{"compound": "NbNiAl", "space_group": "F-43m", "method": "MACE-MPA-0 (machine-learned potential)", "polycrystalline longitudinal sound velocity [km/s]": 6.103, "transverse sound velocity vt of the polycrystalline aggregate [km/s]": 3.191, "elastic-constant Debye temperature TD [K]": 420.9}
{"compound": "VPtAl", "space_group": "F-43m, No. 216", "method": "PET-MAD-S 1.6 (machine-learned potential)", "polycrystalline longitudinal sound velocity [km/s]": 5.096, "transverse sound velocity vt of the polycrystalline aggregate [km/s]": 2.579, "elastic-constant Debye temperature TD [K]": 335.6}
{"compound": "Sr4NiPtZn2N2", "space_group": "I4/mmm", "method": "HSE", "polycrystalline longitudinal sound velocity [km/s]": 4.093, "transverse sound velocity vt of the polycrystalline aggregate [km/s]": 2.197, "elastic-constant Debye temperature TD [K]": 261.1}
{"compound": "Mo2PdIr5", "space_group": "Amm2, No. 38", "method": "GGA-PBEsol", "polycrystalline longitudinal sound velocity [km/s]": 5.620, "transverse sound velocity vt of the polycrystalline aggregate [km/s]": 3.069, "elastic-constant Debye temperature TD [K]": 420.2}
{"compound": "RhPtAs", "space_group": "F-43m", "method": "PET-OMat-S (machine-learned potential)", "polycrystalline longitudinal sound velocity [km/s]": 4.094, "transverse sound velocity vt of the polycrystalline aggregate [km/s]": 1.544, "elastic-constant Debye temperature TD [K]": 204.6}
{"compound": "NaCaHgSb", "space_group": "F-43m", "method": "PET-OMAD-S (machine-learned potential)", "polycrystalline longitudinal sound velocity [km/s]": 3.177, "transverse sound velocity vt of the polycrystalline aggregate [km/s]": 1.855, "elastic-constant Debye temperature TD [K]": 206.6}
{"compound": "In2AlGa3As4P2", "space_group": "Cm, No. 8", "method": "GGA-PBEsol", "polycrystalline longitudinal sound velocity [km/s]": 4.915, "transverse sound velocity vt of the polycrystalline aggregate [km/s]": 2.767, "elastic-constant Debye temperature TD [K]": 319.5}
{"compound": "Cd6SnO8", "space_group": "Fm-3m", "method": "GGA-PBEsol", "polycrystalline longitudinal sound velocity [km/s]": 5.014, "transverse sound velocity vt of the polycrystalline aggregate [km/s]": 2.480, "elastic-constant Debye temperature TD [K]": 347.2}